Computed values

Formula  Symmetry  Method  Result
BaAg2SnSe4  Ama2  r²SCAN + spin-orbit coupling  valence-band spin-splitting energy 0.00 meV; valence-band spin-splitting coefficient α 0.14 eV Å; conduction-electron spin splitting 0.00 meV; conduction band spin splitting parameter αc 0.05 eV Å
MgNi3C  Pm-3m  r²SCAN  closest Ni–C contact distance 1.89 Å; closest Mg–Ni contact distance 2.68 Å
Ta3WRu2  Imma  r²SCAN  enthalpy of formation -0.35 eV/atom
tetragonal Ti₅GeSb₂  I4/mcm  r²SCAN  color coordinate L* 72; CIELAB red-green coordinate a* 2; b* coordinate in CIELAB colour space -1; colour coordinate C* (CIELAB) 2